## CaMg4Ir (Pmma)
r²SCAN results
crystallographic density Dx: 3.95 g/cm^3
energy relative to competing phases: 20 meV/atom
atomization energy per atom: 2.94 eV/atom
electronic density of states at the Fermi level N(EF): 0.49 per eV per atom